Computed values

r2SCAN+U and HSE06 run on Sr3Cr2O8 (P1) finished: strongest IR peak position = 874 cm^-1, intensity of the strongest IR band = 1541 km/mol, infrared intensity sum = 9222 km/mol, highest polar LO phonon frequency = 965 cm^-1